Calculated properties

When the gas-phase reaction Ti(NMe2)3(O2CH) → Ti(NMe2)3 + O2CH is calculated with PBE0-D3(BJ), the shortest Ti-O distance to the leaving ligand in the reactant is 2.135 angstrom, the longest titanium-oxygen distance to the departing ligand in the reactant is 2.232 angstrom, the Σ(Wiberg-Mayer bond orders) to the leaving ligand is 0.60, the Bader charge of the leaving ligand in the reactant is -0.77 e and the vertical electronic dissociation energy (unrelaxed fragments) is 540 kJ mol⁻¹.

We ran PBE0-D3(BJ) on the gas-phase reaction Ti(NMe2)3(hfac) → Ti(NMe2)3 + hfac (hfac: hexafluoroacetylacetonato) and found that its shortest Ti-O distance to the leaving ligand in the reactant is 2.091 angstrom, its longest titanium-oxygen distance to the departing ligand in the reactant is 2.166 angstrom, its Σ(Wiberg-Mayer bond orders) to the leaving ligand is 0.63, its Bader charge of the leaving ligand in the reactant is -0.81 e and its vertical electronic dissociation energy (unrelaxed fragments) is 559 kJ mol⁻¹.